DFT results

Crystal, Symmetry, Case, Functional, Remark, Result
Ti2Ge, "P4/nmm, no. 129", -, r2SCAN, -, DOS near EF (about ±0.4 eV) 0.851 states/eV per atom
Ga2Te5, I4/m, "Mo substituting for Ga, 1 in 8", r2SCAN, -, total spin moment per cell 0.996 μ_B; largest local magnetic moment (spin contribution) 0.839 μ_B
WCo5Pt6, "Cmmm, no. 65", "(010) slab, 11.3 Å thick", r2SCAN+rVV10, -, theoretical band gap Eg 0.00 eV
pyrite-type iron ditelluride, "Pa-3, no. 205", "(001) slab, 9.3 Å thick", LDA, -, γ_surf 1.06 J/m²
Hf3TaSe8, "P2/m, no. 10", "nanosheet, layer number N = 1", rev-vdW-DF2, -, cleavage energy Ecl 0.38 J/m²
LaZrSbO6, "P312, no. 149", -, PBEsol, without LO-TO splitting, highest phonon wavenumber at q = 0 (without LO–TO splitting) 635 cm^-1
CeCu2In, Fm-3m, "neutral In vacancy, 32-atom cell", PBEsol, -, DOS near EF (about ±0.4 eV) 2.277 states/eV per atom; spin polarization near the Fermi level 24.19 %; largest local magnetic moment (spin contribution) 0.318 μ_B
Hg2B23P10As10Sb5, C2, far pair, CHGNet 0.3.0 (machine-learned potential), "doubtful: the cells may differ in a second way, such as a distortion that only some of them made, so their differences needn't come from the stated change", pair association energy (negative favors association) 0.655 eV
MgHf3Pd4, "P4/mmm, no. 123", "neutral point defect Hf_Pd, supercell size: 32 atoms", PBEsol, -, DOS near EF (about ±0.4 eV) 0.831 states/eV per atom
WMo2S6, "Cm, no. 8", "nanosheet, number of layers: 4", rVV10, doubtful, VBM depth below vacuum 5.49 eV
SrRuGe3, "I4mm, no. 107", -, PBEsol, -, bulk elastic modulus 90 GPa
NiTi2O5, Cmcm, "(001) surface, 14.8 Å film", r2SCAN, -, electron affinity (EA) 3.42 eV
HfGa2-type TiAl2, -, "point defect Hg_Al (next to 6 Al and 6 Ti), 1 out of 16", r2SCAN, -, DOS near EF (about ±0.4 eV) 0.427 states/eV per atom
Ta7Mo, "I4/mmm, no. 139", "(100) slab, 6.9 Å thick", r2SCAN+rVV10, doubtful, DOS near EF (about ±0.2 eV) 1.131 states/eV per atom
SnPt7Al4, Cm, close pair, r2SCAN+SOC, doubtful: it includes the strain energy of another functional's geometry, pair association energy (negative favors association) 0.886 eV
YPd2Sn, -, "(110) film, about 7 Å thick, with Rh for the outermost Pd", r2SCAN, -, work function Φ 3.75 eV
SrBi2O6, "P-31m, no. 162", "neutral point defect H_i, relative to the pure elements, supercell of 27 atoms", WC, doubtful: it includes the strain energy of another functional's geometry, defect formation energy -1.26 eV
AuCu6Sn5, P-6m2, "neutral Au-on-Sn antisite (site 3 of 3), 36-atom cell", r2SCAN+SOC, -, DOS near EF (about ±0.4 eV) 0.356 states/eV per atom
Ba2Ta2O7, C2/m, "(110) surface, 12.4 Å film", PBEsol, -, electron affinity (EA) 2.16 eV
MgPd2Cu, "P4/mmm, no. 123", -, HSE06, -, DOS near EF (about ±0.4 eV) 0.177 states/eV per atom
Ti2Mo2N3, "I4/mmm, no. 139", "neutral point defect v_N (next to 2 Mo and 4 Ti), supercell size: 35 atoms", r2SCAN+SOC, -, DOS near EF (about ±0.4 eV) 0.407 states/eV per atom
Ag4CuZn5, "P4/mmm, no. 123", "(110) slab, 8.4 Å thick", r2SCAN+SOC, doubtful, DOS near EF (about ±0.2 eV) 0.207 states/eV per atom
Ti3Pt5, P4/mmm, -, HSE06, -, DOS near EF (about ±0.2 eV) 0.320 states/eV per atom
Fe3B2, "P4/mbm, no. 127", "(101) slab, 5.0 Å thick", r2SCAN, -, DOS near EF (about ±0.2 eV) 0.475 states/eV per atom; spin polarization near the Fermi level -24.92 %; largest local magnetic moment (spin contribution) 2.898 μ_B